Calculated properties

r2SCAN-D4/SMD//B3LYP-D4 predicts that the aqueous cleavage of the Sn-O bond of Sn(CH3)2(OH)-OSn(OH)2CH3 (a cluster model of a tin-oxo resist) by H2O2 (keeping its O-O bond) (3 extra explicit H2O, [etchant] = 1 M, incoming ligand coordinates to the metal first) (remark: this method missed its lab check; no saddle was found, so a constrained structure stands in for it; includes the metal's uptake of water; the metal may hold too few waters; forms with a further bridge, which can be much lower, were left out) has a Gibbs energy at 25 °C of the second transition state, where the tin–oxygen bond breaks, referenced to infinitely separated reactants of 0.3 kJ mol⁻¹.
ωB97M-V/C-PCM//B3LYP-D4 gives two-HF cleavage of the B-O bond of the BSG cluster BF$_{2}$-OSi(OH)$_{3}$, aqueous phase (3 additional explicit water molecules, 1 M preassociated etchant, associative pathway) (remark: this method missed its lab check; in ωB97M-V/SMD it lies below a neighboring minimum, so is no barrier from that side) a Gibbs free energy of TS2 (2 H transfers) relative to the separated reactants at 25 °C of -13.8 kJ mol⁻¹.
ωB97M-V/C-PCM//B3LYP-D4 gives the breaking of the Si-N bond by HF$_{2}$⁻(aq) in SiN_x modeled as the cluster Si(OH)$_{3}$-NHSi(NH$_{2}$)$_{3}$ (3 extra explicit H2O, [etchant] = 1 M, associative pathway) (remark: this method missed its lab check; the vibrations don't confirm a saddle) a Gibbs energy at 25 °C of the second transition state, where the silicon–nitrogen bond breaks, referenced to infinitely separated reactants of 14.5 kJ mol⁻¹.
PBE0-D3(BJ)/SMD//B3LYP-D4 predicts that the aqueous-phase oxidation of GaCl$_{2}$(H$_{2}$O)-NH$_{2}$ (a model cluster for GaN) with Br$_{2}$ at the Ga-N bond (3 additional explicit water molecules, 1 M etchant, stepwise oxidation) (remark: this method missed its lab check; the vibrations don't confirm a saddle; includes the metal's uptake of water; the metal may hold too few waters) has a ΔG(separated reactants → TS2) for Br–Br bond cleavage at 25 °C of 52.3 kJ mol⁻¹ and a Gibbs free energy of the fourth transition state (Ga-N bond cleavage) relative to the separated reactants at 25 °C of 40.6 kJ mol⁻¹.
ωB97M-V/SMD//B3LYP-D4 gives the aqueous reaction in which water splits the Si-O bond of the Al-silicate cluster Si(OH)$_{3}$-OAl(OH)$_{2}$(H$_{2}$O) (pure water, 3 explicit water molecules added, via the associative pathway) (remark: this method missed its lab check; includes the metal's uptake of water; the metal may hold too few waters; forms with a further bridge, which can be much lower, were left out) a relative free energy of the second transition structure (H transfer) at 25 °C, with the sum of the isolated reactants set to zero of 53.3 kJ mol⁻¹.
ωB97M-V/C-PCM//B3LYP-D4 predicts that the combined attack of HF and H$_{3}$O⁺ on a SiF$_{3}$-N(CH$_{3}$)SiH$_{3}$ cluster representing SiCN with Si–N bond rupture in aqueous medium (3 additional explicit water molecules, 1 M preassociated etchant, associative pathway) (remark: this method missed its lab check; in ωB97M-V/SMD it lies below a neighboring minimum, so is no barrier from that side) has a relative free energy of the second transition structure (H transfer) at 25 °C, with the sum of the isolated reactants set to zero of 50.0 kJ mol⁻¹.
r2SCAN-D4/SMD//B3LYP-D4 predicts that the aqueous cleavage of the Si-O bond of SiF3-OSi(OH)3 (a cluster model of SiO2) by HF (no further explicit waters, etchant at 1 mol/L, associative path) (remark: this method missed its lab check; no saddle was found, so a constrained structure stands in for it) has a Gibbs energy at 25 °C of the second transition state, where the silicon–oxygen bond breaks, referenced to infinitely separated reactants of 11.2 kJ mol⁻¹.
ωB97M-V/SMD//B3LYP-D4 predicts that the aqueous cleavage of the Si-N bond of Si(CH3)(NH2)2-NHSiH3 (a cluster model of SiCN) by F⁻ with NH4⁺ (3 further explicit waters, etchant at 1 mol/L, its parts already together, associative path) (remark: this method missed its lab check; in ωB97M-V/SMD it lies below a neighboring minimum, so is no barrier from that side) has a Gibbs free energy of TS2 (2 H transfers) relative to the separated reactants at 25 °C of 51.9 kJ mol⁻¹.
r2SCAN-D4/SMD//B3LYP-D4 gives the aqueous cleavage of the Si-O bond of Si(OH)2-O in the ring Si(OH)2O(SiH2O)3 (a cluster model of SiO2) by HF2⁻ with NH4⁺ (3 additional explicit water molecules, 1 M preassociated etchant, associative pathway) (remark: this method missed its lab check; in ωB97M-V/SMD it lies below a neighboring minimum, so is no barrier from that side) a relative free energy of the second transition structure (H transfer) at 25 °C, with the sum of the isolated reactants set to zero of 31.8 kJ mol⁻¹.
ωB97M-V/SMD//B3LYP-D4 gives the aqueous cleavage of the Ge-Ge bond of Ge(OH)-Ge at a corner of a ten-atom cage cut from germanium and capped with H, as on a (111) face (a cluster model of germanium) by HF (3 further explicit waters, etchant at 1 mol/L, associative path) (remark: this method missed its lab check; no saddle was found, so a constrained structure stands in for it) a ΔG(separated reactants → TS2) for Ge–Ge bond cleavage at 25 °C of 130.1 kJ mol⁻¹.
r2SCAN-D4/SMD//B3LYP-D4 predicts that the aqueous cleavage of the Si-O bond of Si(CH3)(OH)2-OSiH3 (a cluster model of a low-k organosilicate) by HF (4 further explicit waters, etchant at 1 mol/L, associative path) (remark: this method missed its lab check; in ωB97M-V/SMD it lies below a neighboring minimum, so is no barrier from that side) has a relative free energy of the second transition structure (H transfer) at 25 °C, with the sum of the isolated reactants set to zero of 45.3 kJ mol⁻¹ and a Gibbs free energy of TS3 (Si-O bond cleavage) relative to the separated reactants at 25 °C of 48.2 kJ mol⁻¹.
r2SCAN-D4/SMD//B3LYP-D4 gives the aqueous cleavage of the Si-O bond of Si-OH at a corner of the cage Si4O6, whose other corners bear H (a cluster model of SiO2) by water (helped by H3PO4) (3 further explicit waters, etchant at 1 mol/L, associative path) (remark: this method missed its lab check; in ωB97M-V/SMD it lies below a neighboring minimum, so is no barrier from that side; a structure keeps a stray imaginary mode) a Gibbs free energy of TS2 (2 H transfers) relative to the separated reactants at 25 °C of 43.3 kJ mol⁻¹.
ωB97M-V/SMD//B3LYP-D4 predicts that HF-mediated Ge–O cleavage of Ge(OH)$_{3}$-OSiH$_{3}$ in water (cluster model for the oxide of SiGe) (2 extra explicit H2O, [etchant] = 1 M, associative pathway) (remark: this method missed its lab check; in ωB97M-V/SMD it lies below a neighboring minimum, so is no barrier from that side) has a relative free energy of the second transition structure (H transfer) at 25 °C, with the sum of the isolated reactants set to zero of 22.6 kJ mol⁻¹.
PBE0-D3(BJ)/SMD//B3LYP-D4 gives Ge-O bond breaking in the cluster Ge(GeH$_{3}$)$_{2}$(OH)-OGeH$_{3}$, modelling the native oxide of germanium, by HCl in aqueous solution (3 additional explicit water molecules, 1 M preassociated etchant, associative pathway) (remark: this method missed its lab check; in ωB97M-V/SMD it lies below a neighboring minimum, so is no barrier from that side) a Gibbs energy at 25 °C of the second transition state, where the germanium–oxygen bond breaks, referenced to infinitely separated reactants of 9.7 kJ mol⁻¹.
PBE0-D3(BJ)/SMD//B3LYP-D4 predicts that Ge-Si bond oxidation by H$_{2}$O$_{2}$ + NH$_{3}$ in water (SiGe, cluster model Ge(OH)$_{3}$-SiH$_{3}$) (1 mol dm⁻³ preassociated etchant, 3 further water molecules treated explicitly, oxidation in more than one elementary step) (remark: this method missed its lab check; no saddle was found, so a constrained structure stands in for it) has a Gibbs energy at 25 °C of the second transition state, where the germanium–silicon bond breaks, referenced to infinitely separated reactants of 29.3 kJ mol⁻¹.
r2SCAN-D4/SMD//B3LYP-D4 predicts that H$_{3}$PO$_{4}$-mediated Si–O bond scission in the SiO$_{2}$ model cluster Si(OH)$_{3}$-OSiH$_{3}$ in water (6 extra explicit H2O, [etchant] = 1 M, associative pathway) (remark: this method missed its lab check; in ωB97M-V/SMD it lies below a neighboring minimum, so is no barrier from that side) has a relative free energy of the second transition structure (H transfer) at 25 °C, with the sum of the isolated reactants set to zero of 52.2 kJ mol⁻¹.
ωB97M-V/C-PCM//B3LYP-D4 predicts that the aqueous cleavage of the Si-O bond of Si(OH)3-OGe(OH)3 (a cluster model of SiGe's oxide) by H2F3⁻ (3 further explicit waters, etchant at 1 mol/L, associative path) (remark: this method missed its lab check; in ωB97M-V/SMD it lies below a neighboring minimum, so is no barrier from that side) has a relative free energy of the second transition structure (H transfer) at 25 °C, with the sum of the isolated reactants set to zero of 25.8 kJ mol⁻¹ and a G(TS3, Si-O breaking + H transfer) − G(separated reactants) at 25 °C of 19.7 kJ mol⁻¹.
r2SCAN-D4/SMD//B3LYP-D4 predicts that borosilicate glass B-O scission by OH⁻ (aqueous, cluster model B(OH)$_{2}$-OSi(OH)$_{3}$) (2 extra explicit H2O, [etchant] = 1 M, associative pathway) (remark: this method missed its lab check; in ωB97M-V/SMD it lies below a neighboring minimum, so is no barrier from that side) has a Gibbs free energy of TS2 (2 H transfers) relative to the separated reactants at 25 °C of -9.7 kJ mol⁻¹.
r2SCAN-D4/SMD//B3LYP-D4 gives aqueous-phase Ge–O bond scission in the cluster model Ge(GeH$_{3}$)$_{2}$(OH)–OGeH$_{3}$ of native GeOx, etchant HF$_{2}$⁻ (3 extra explicit H2O, [etchant] = 1 M, associative pathway) (remark: this method missed its lab check; no saddle was found, so a constrained structure stands in for it; in ωB97M-V/SMD it lies below a neighboring minimum, so is no barrier from that side) a Gibbs energy at 25 °C of the second transition state, where the germanium–oxygen bond breaks, referenced to infinitely separated reactants of 29.3 kJ mol⁻¹.
ωB97M-V/SMD//B3LYP-D4 gives HF-induced Si–Si bond breaking in the water-solvated silicon model cluster SiH$_{3}$-SiH$_{3}$ (4 extra explicit H2O, [etchant] = 1 M, associative pathway) (remark: this method missed its lab check; a structure keeps a stray imaginary mode) a G(TS2) − G(separated reactants) for Si–Si cleavage with H transfer at 25 °C of 97.9 kJ mol⁻¹.
ωB97M-V/SMD//B3LYP-D4 predicts that the wet-chemical oxidation of the Ge-Si bond in native-oxide-capped SiGe (Ge(OSiH$_{3}$)$_{2}$(SiH$_{3}$)-SiH$_{3}$ cluster) by aqueous H$_{2}$O$_{2}$ (3 additional explicit water molecules, 1 M etchant, stepwise oxidation) (remark: this method missed its lab check; no saddle was found, so a constrained structure stands in for it; in ωB97M-V/SMD it lies below a neighboring minimum, so is no barrier from that side) has a Gibbs energy at 25 °C of the second transition state, where the germanium–silicon bond breaks, referenced to infinitely separated reactants of 78.5 kJ mol⁻¹.
LC-ωPBE-D3(BJ)/SMD//B3LYP-D4 predicts that aqueous Si–N bond breaking in Si(OH)$_{2}$F–NHSiH$_{3}$ (model cluster for silicon nitride) by the HO$_{2}$⁻ ion without breaking its O–O bond (3 extra explicit H2O, [etchant] = 1 M, associative pathway) (remark: this method missed its lab check; in ωB97M-V/SMD it lies below a neighboring minimum, so is no barrier from that side) has a relative free energy of the second transition structure (H transfer) at 25 °C, with the sum of the isolated reactants set to zero of 5.1 kJ mol⁻¹.
LC-ωPBE-D3(BJ)/SMD//B3LYP-D4 predicts that the aqueous cleavage of the Hf-O bond of Hf(OH)$_{3}$-OY(OH)$_{2}$(H$_{2}$O) (a cluster model of doped or mixed HfO$_{2}$) by H$_{3}$PO$_{4}$ (3 extra explicit H2O, [etchant] = 1 M, incoming ligand coordinates to the metal first) (remark: this method missed its lab check; in ωB97M-V/SMD it lies below a neighboring minimum, so is no barrier from that side; includes the metal's uptake of water; the metal may hold too few waters; forms with a further bridge, which can be much lower, were left out) has a relative free energy of the second transition structure (H transfer) at 25 °C, with the sum of the isolated reactants set to zero of -170.0 kJ mol⁻¹.
PBE0-D3(BJ)/SMD//B3LYP-D4 predicts that the Si etch reaction in which HF(aq) and H$_{3}$O⁺(aq) cleave the Si-Si bond of the model cluster SiH(SiH$_{3}$)(OH)-SiH$_{3}$ (3 additional explicit water molecules, 1 M preassociated etchant, associative pathway) (remark: this method missed its lab check; in ωB97M-V/SMD it lies below a neighboring minimum, so is no barrier from that side) has a relative free energy of the second transition structure (H transfer) at 25 °C, with the sum of the isolated reactants set to zero of 61.6 kJ mol⁻¹.
PBE0-D3(BJ)/SMD//B3LYP-D4 predicts that aqueous-phase scission of the silicon–oxygen bond in SiF$_{3}$-OSiH$_{3}$ (a molecular model for SiO$_{2}$) by the F⁻ ion (no further explicit waters, etchant at 1 mol/L, associative path) (remark: this method missed its lab check; no saddle was found, so a constrained structure stands in for it; with so few waters the separated reactants lie too high, so the etchant seems too reactive) has a Gibbs energy at 25 °C of the second transition state, where the silicon–oxygen bond breaks, referenced to infinitely separated reactants of 34.8 kJ mol⁻¹.